Task: estimate the derived from the study of a defect (r2SCAN, against HSE06's band edges), and from the study of self-trapping (r2SCAN, with the carrier's self-interaction removed) result for orthorhombic Ga1 Li1 O13 Sn2 Ta2 Zr1 (C222_1).
Answer: cost of replacing a hole by a proton -1.67 eV

Q: What does hybrid DFT (HSE06) give for tetragonal Be2 Ge1 Te4 (P-42c)?
A: The calculated band gap is 0.00 eV.

Task: estimate the DFT (r2SCAN) result for trigonal C3 Nb2 Sc1 (P-3m1).
Answer: formation energy -0.73 eV/atom

Q: What does DFT (r2SCAN) give for the (001) surface of BaSc3InN2 (P4/nmm)?
A: The work function is 1.44 eV.

Task: estimate the DFT (r2SCAN) result for the (110) surface of Ti2Cr2ZnSi7 (C2/c).
Answer: work function 4.53 eV

Task: estimate the DFT (r2SCAN) result for Pb2La2O7 (Fd-3m).
Answer: formation energy -2.33 eV/atom

Q: What does hybrid DFT (HSE06) give for Al6Ge5 (R-3c)?
A: The formation energy is 0.03 eV/atom.

Q: What does r2SCAN+rVV10, with faces that a learned potential relaxed and DFT didn't give for MgTe (Pa-3)?
A: The formation energy of a 5 nm particle, from slabs that a learned potential relaxed and DFT didn't is -0.841 eV per atom.

Q: What does DFT (r2SCAN) give for HfAl12 (P63/m)?
A: The volume is 16.4 Å³/atom.

Q: What does DFT (r2SCAN) give for rhombohedral Hf4 N5 Rb1 (R-3m)?
A: The shear modulus is 103 GPa and the Young's modulus is 260 GPa.

Task: estimate the PBE0 result for triclinic Ba23 Cu1 O30 Sr6 (P1).
Answer: formation energy -2.53 eV/atom

Q: What does r2SCAN+rVV10 give for monoclinic Ag1 Li1 S3 Si1 (P2_1/c)?
A: The volume is 20.6 Å³/atom.

Q: What does DFT (PBEsol) give for orthorhombic O7 Si2 Y2 (Pcca)?
A: The calculated band gap is 4.83 eV.

Task: estimate the DFT (r2SCAN) result for orthorhombic F2 Li1 Na1 (Pnma).
Answer: volume 10.3 Å³/atom

Q: What does r2SCAN+rVV10 give for monoclinic K2 S11 (C2)?
A: The net magnetic moment is 0.00 μB/atom.

Q: What does DFT (r2SCAN) give for monoclinic Bi1 La1 O4 (C2/c) (element: O)?
A: The energy of a vacancy of O in a face is 0.15 eV.